DFT results

When ordered AlP0.25As0.75 (space group Amm2) is calculated with PBE, the lowest zone-center optical phonon frequency (negative if imaginary) is 76.50 cm-1.
When Pb3Si5 (space group P3m1) (+3% [11-20]/[1-100] shear strain) is calculated with rev-vdW-DF2, the mean nearest-neighbour (NN) spacing is 2.489 Å, the smallest first-neighbour distance of silicon is 2.319 Å and the largest Si–ligand distance in the first coordination shell is 2.354 Å.
When AgCu5Sn2 (space group Pm) (+2.4% strain applied along the [001] axis) is calculated with LDA (remark: doubtful), the largest Sn–ligand distance in the first coordination shell is 2.926 Å.
When Hf2ZrCN2 (space group Imm2) is calculated with PET-OMAD-S (machine-learned potential), the K0 is 242 GPa.
When CaMnAsBi (space group I-4m2) (on the lattice of BaMnAsBi) is calculated with PBE, the net magnetization is 0.00 Bohr magnetons per atom.
We ran PBE on CrIn3Y8 (space group P63mc) and found that its cell volume per atom is 28.0 Å3/atom.
We ran CHGNet 0.3.0 (machine-learned potential) on AlBiO6ScTi (space group R3) ((0001) biaxial strain, ε = -0.8%) and found that its strain energy is 1.023 meV/atom and its half-trace of the in-plane stress tensor (compression negative) is -1.683 GPa.
When AlB5N5P (space group Cm) is calculated with r²SCAN+D3(BJ) (remark: doubtful: it includes the strain energy of another functional's geometry), the E_f is -1.02 eV atom⁻¹.